Calculated properties

Crystal & Space group & Case & Theory & Remark & Segregation energy at the site closest to the fault plane (negative = bound) [eV] \\
\hline
Ir & Fm-3m, No. 225 & Pt solute atom at an Ir lattice site, coherent TB on (111), & RPBE on r2SCAN geometries & not checked against measurements & -0.031 \\